{"compound": "zero-bias junction of FE Hf0.5Zr0.5O2(001) (Pca2_1) with C-terminated TaC(111) on both sides", "system": "8 cation planes thick, ordered alloy, rock-salt TaC strained to fit the film, single domain, polarization counted from cubic fluorite, at the interface that the polarization points away from", "method": "r²SCAN+rVV10", "remark": "not checked against measurements; an electrode reconstructed; an interface reacted", "O(film)–C(electrode) contacts per unit interface area [per nm²]": 3.8, "minimum distance between O in the film and C in the electrode [Å]": 1.32, "average contact length d_avg from oxygen in the film to carbon in the electrode [Å]": 1.35, "O(film)–Ta(electrode) contacts per unit interface area [per nm²]": 11.4, "minimum distance between O in the film and Ta in the electrode [Å]": 2.02, "average contact length d_avg from oxygen in the film to tantalum in the electrode [Å]": 2.12}